fluorinated monoclinic HfO2(001), with 7.6 bridging F per nm², F atom (bonded to N; one of 3 alike) of intact adsorbed NF3, coverage 0.95 per nm²; HSE06 ΔSCF on r2SCAN+rVV10 geometries (remark: its lab check passed, but had no case like this; one of several forms of this termination; the surface is metastable, as it has a lower form; at best metastable, as a reacted form is lower; less sure, as electrons probably drifted into a level that the hole pulls down); F 1s BE (vs. E_vac of the adsorbate-free surface, one-point calibration to experiment) 694.45 eV
α-cristobalite SiO₂(101) slab with single (Q3) silanols at a coverage of 4.9 nm⁻², Zr atom (in C9H17N2O3Zr; bonded to 2 N and 5 C, and to O of the surface) of the adsorbed product of the step O-Zr(C5H5)(NMe2)2* + O3 → O-Zr(C5H5)(NMe2)(NMeCH2-OOOH)* (earlier: ZrCp(NMe2)3 binds at O-H and loses NMe2 as HNMe2), adsorbate coverage of 0.61 per nm²; r2SCAN ΔSCF on r2SCAN+rVV10 geometries (remark: not checked against measurements; the product may have lower forms; less sure for a transition metal in a compound); Zr 3d5/2 chemical shift relative to Zr bonded to 3 N and 5 C in gaseous cyclopentadienyltris(dimethylamido)zirconium 1.21 eV